First-principles data

crystal & theory & remark & harmonic c_V at 500 K [kJ/(kg K)] & harmonic c_V at 600 K [kJ/(kg K)] \\
\hline
a-Se0.5As0.3Ge0.2 & r2SCAN+rVV10 & a learned potential made the glass & 0.319 & 0.321 \\